DFT results

Q: What does harmonic transition-state theory on optB88-vdW//rev-vdW-DF2 give for the reaction Rh(CH3CH(CH2)CH3)F3* → RhF3* + CH3CH(CH2)CH3* on Al/Rh-terminated RhAl(110) (remark: the same calculation in rev-vdW-DF2 missed its lab check on barriers; an earlier saddle may be higher)?
A: The decadic logarithm of the forward rate coefficient in s⁻¹ at 200 °C is -0.8, the decadic logarithm of the forward rate coefficient in s⁻¹ at 300 °C is 1.8, the decadic logarithm of the forward rate coefficient in s⁻¹ at 400 °C is 3.7 and the log10 kb (s⁻¹ per site, unit coverages) at 300 °C is 13.1.

Task: estimate the HSE06 ΔSCF result for an N atom (bonded to 3 Si at 1.72 to 1.75 Å; 0.0 Å from the defect's centre; 0.2 Å into the Si from the interface) at an N dangling bond (backed by two Si) (charge 0; spin moment 1 μB; 0.2 Å into the Si from the interface) in a stack of nitrided SiO2 film on the Si(110) substrate (remark: atoms' shifts narrowly missed their lab check; one small model of the interface; the mean of any spin-split line; the defect has rebonded away from its first site).
Answer: EB(N 1s) relative to the Si VBM, calibrated with one experimental line 396.90 eV

Q: What does r²SCAN with spin–orbit coupling give for YCuSb2 (#129) (r2SCAN structure)?
A: The G/A (ballistic) across (001) is 0.173 ×10¹⁵ S/m², the G/A (ballistic) across (100) is 0.464 ×10¹⁵ S/m², the G/A (ballistic) across (110) is 0.407 ×10¹⁵ S/m², the G/A (ballistic) across (101) is 0.432 ×10¹⁵ S/m² and the G/A (ballistic) across (111) is 0.394 ×10¹⁵ S/m².

Task: estimate the r²SCAN+rVV10 result for the etch step HF(g) → F (on 1 Ga) + H (on 1 O) (HF splitting its H-F bond, starting over Ga and O) on amorphous InGaZnO4 with an OH coverage of 6.9 nm⁻² (1.16 nm² cell) (remark: not checked against measurements; one patch of a glass that a learned potential made; other bonds change too; the surface is metastable, as it has a lower form).
Answer: overall reaction energy of the same dissociative step from non-interacting reactants to the most stable final state found (which may not be bonded as written) -1.67 eV

Q: What does ωB97M-V//ωB97X-D3(BJ) give for gaseous SnF(NH2)2 (name: diamidofluorotin) (remark: not checked against measurements)?
A: The vertical IE is 8.47 eV, the adiabatic IP is 7.56 eV, the EA_vert is 1.89 eV, the adiabatic electron affinity is 2.59 eV and the vertical detachment energy of the anion is 3.20 eV.

Task: estimate the PBEsol ΔSCF on r²SCAN geometries result for an N atom (bonded to 6 Ta at 2.17 to 2.30 Å; 3.1 Å from the defect's centre; 2.2 Å into the electrode from the electrode's outer plane) at an N vacancy (4.4 Å into the electrode from the electrode's outer plane) in a stack of amorphous HfO2 layer between (001)-oriented TaN electrodes with an additional 4.8 oxygen atoms per square nanometre (remark: atoms' shifts narrowly missed their lab check; one small model of the interface; the stack has a lower, rebuilt form).
Answer: N 1s chemical shift relative to the same atom in the absence of the defect -0.16 eV, initial-state part of the defect-induced N 1s BE shift (same atom, with vs. without the defect) -0.14 eV and ΔEB^final(N 1s), screening term only, vs. the same atom without the defect -0.02 eV

Task: estimate the r²SCAN+rVV10 result for the reaction Hf(Me2amd)2* + F* + H(Me2amd)(g) → Hf(Me2amd)3* + HF(g) (Me2amd = N,N'-dimethylacetamidinate) at a top Hf atom (originally bonded to 6 F) on HfF4(100) facet (1.52 nm² cell) (remark: not checked against measurements; a state may be metastable).
Answer: reaction energy of the ligand uptake step 1.01 eV

Task: estimate the rev-vdW-DF2//r²SCAN+rVV10 result for the etch step *GaCl + HCl(g) → *GaCl-Cl + H (on 1 N) (HCl splitting its H-Cl bond; once the site has reacted with 1 HCl) on clean GaN(10-10) surface (0.99 nm² cell) (remark: not checked against measurements; other bonds change too).
Answer: reaction energy ΔEr (product relative to isolated reactants) -2.38 eV

Q: What does r2SCAN give for a Zn atom (with a share of the trapped electrons; neighbours O at 1.90, 2.00 and 2.01 Å; nearest metal In at 2.60 Å; 2.64 Å from the defect) at interstitial H (charge -1; as a hydroxyl; nearest metals Zn at 2.4 Å, Ga at 2.4 Å, Zn at 2.6 Å, Ga at 2.9 Å and Zn at 3.2 Å) in amorphous InGaZnO_x (In/Ga/Zn molar ratio 1/3/6) (remark: not checked against measurements; a learned potential made the glass; it may ionize in a larger cell; metals trap two of the electrons, and in HSE06 such forms are almost never as stable as charge +1; without the cell's charged background, about 0.2 eV higher per unit of positive charge; with the core hole its sign may differ)?
A: The Zn 1s XPS binding energy shift (initial-state approximation) referenced to the mean of all Zn sites in the defect-free film is 0.37 eV and the initial-state contribution to the Zn 1s binding energy shift, referenced to the same atom with no defect present is 0.38 eV.

Task: estimate the DD-RSH-CAM result for a Zn interstitial in β-trisilicon tetranitride (#176).
Answer: nearest-neighbour distance dNN of Zn (neighbour: N), charge +2 2.21 Å, nearest-neighbour distance dNN of Zn (neighbour: N), charge +1 2.42 Å, nearest-neighbour distance dNN of Zn (neighbour: N), charge 0 2.61 Å, nearest-neighbour distance dNN of Zn (neighbour: N), charge -2 2.56 Å and nearest-neighbour distance dNN of Zn (neighbour: Si), charge -3 2.56 Å

Task: estimate the a collision-limit estimate on ωB97M(2)//PBE0-D3(BJ) result for the gas-phase reaction MoO2(NMe2)2 → MoO2(NMe2) + NMe2 (remark: not checked against measurements).
Answer: common logarithm of an upper bound on the high-pressure-limit rate constant in s⁻¹ at 200 °C -16.5, common logarithm of an upper bound on the high-pressure-limit rate constant in s⁻¹ at 300 °C -10.1 and common logarithm of an upper bound on the high-pressure-limit rate constant in s⁻¹ at 400 °C -5.6

Q: What does PBEsol ΔSCF on r²SCAN+rVV10 geometries give for a surface Ru atom (bonded to 6 Al and 4 Ru, and to Cl and Mo of the adsorbate; 0.3 Å above the adsorbate-free surface's top heavy atom) beside intact adsorbed MoO2Cl2 on clean RuAl(110) (coverage 1.00 per nm²) (remark: its lab check passed, but had no case like this; partly dissociated, with a bond stretched by over 18%; at best metastable, as a reacted form is lower)?
A: The EB(Ru 3d5/2) − EB(substrate Ru 3d5/2) is 0.49 eV.

Task: estimate the r²SCAN with semicore states result for an O atom (bonded to 2 In and 1 Ga at 1.98 to 2.14 Å) in amorphous In-Ga oxide (In:Ga = 2:1) (defect-free, quenched sample 2) (remark: such values missed their lab check; a learned potential made the glass).
Answer: C_Q (e²qQ/h) of ¹⁷O 4.23 MHz

Q: What does optB88-vdW//rev-vdW-DF2 give for the reaction CHCHCHCHCHC* → CHCHCH* + CHCHC* on Si-terminated tetragonal MoSi2(112) (remark: not checked against measurements)?
A: The reaction energy for separately adsorbed reactants and products is 0.00 eV.

Task: estimate the ωB97M-V/C-PCM//B3LYP-D4 result for the reaction Si(SiH3)F2-SiH3 + F⁻ (Si-Si cleavage, aqueous, Si cluster model) (3 further explicit waters, etchant at 1 mol/L, associative path) (remark: this method missed its lab check; no saddle was found, so a constrained structure stands in for it).
Answer: free energy of the Si–Si cleavage transition state TS2 at 25 °C relative to the reactants at infinite separation 36.5 kJ/mol

Q: What does HSE06 on r²SCAN+rVV10 geometries give for polar orthorhombic (Pca2_1) Hf0.5Zr0.5O2, Gd on 6.25% of cation sites, Sc on 6.25% of cation sites, compensating O vacancies on 3.12% of O sites (stress-free, one quasi-random Hf14Zr14Gd2Sc2O62 cell) (remark: not checked against measurements; the polar phase is strongly distorted; 4f levels left out)?
A: The calculated energy gap (counting any defect levels) is 5.46 eV.